Computed values

According to r²SCAN ΔSCF on r²SCAN+rVV10 geometries, an I atom (in H2ISi; bonded to Si, and to Cu of the surface) of reacted SiH2I2 (split into H2ISi (on Cu and O) and I (on Cu)) on bare (111) face of Cu2O (at a coverage of 0.81/nm²) (remark: its lab check passed, but had no case like this; another termination may be more stable; the surface is metastable, as it has a lower form; includes a rearrangement of the slab; other products may be lower) has a core-level I 3d5/2 binding energy (from the vacuum level of the adsorbate-free surface, calibrated to one measured line) of 625.79 eV. According to HSE06 ΔSCF on r²SCAN+rVV10 geometries, an I atom (bonded to Ga of the surface) of reacted SiH2I2 (split into H2ISi (on As) and I (on Ga)) on bare (110) face of GaAs (at a coverage of 0.74/nm²) (remark: its lab check passed, but had no case like this; other products may be lower) has a core-level I 3d5/2 binding energy (from the vacuum level of the adsorbate-free surface, calibrated to one measured line) of 623.87 eV. At the HSE06 ΔSCF on r²SCAN+rVV10 geometries level, an I atom (in I2Ti; bonded to Ti; one of 2 alike) of the adsorbed product of the step O-H* + O-TiI3* → (O)2TiI2* + HI (earlier: TiI4 binds at O-H and loses I as HI) on amorphous SiO2 with 4.1 OH per nm² (coverage 0.69 per nm²) (remark: its lab check passed, but had no case like this; one small patch, and a learned potential made the glass; the surface is metastable, as it has a lower form; the product may have lower forms) shows a core-level I 3d5/2 binding energy (from the vacuum level of the adsorbate-free surface, calibrated to one measured line) of 625.67 eV. At the PBEsol ΔSCF on r²SCAN+rVV10 geometries level, an I atom (bonded to Ti, and to Al of the surface; I-Ti 3.14 Å, I-surface Al 2.61 Å; one of 2 alike) of intact adsorbed TiI4 on bare (0001) surface of α-Al2O3 (at a coverage of 0.73/nm²) (remark: its lab check passed, but had no case like this; partly dissociated, with a bond stretched by over 18%; at best metastable, as a reacted form is lower) shows a core-level I 3d5/2 binding energy (from the vacuum level of the adsorbate-free surface, calibrated to one measured line) of 624.53 eV. At the r²SCAN ΔSCF on r²SCAN+rVV10 geometries level, an I atom (bonded to C, and to 2 Co of the surface) of intact adsorbed EtI on clean Co(0001) (at a coverage of 1.19/nm²) (remark: its lab check passed, but had no case like this; at best metastable, as a reacted form is lower) shows a core-level I 3d5/2 binding energy (from the Fermi level, calibrated to one measured line) of 620.62 eV.